[SevenNet-0 (machine-learned potential)] cubic Rb3Bi (space group Fm-3m): formation energy per atom = -0.29 eV atom⁻¹
[PET-OMat-S (machine-learned potential)] In₃As₂Sb (space group P3m1): formation energy per atom = -0.17 eV atom⁻¹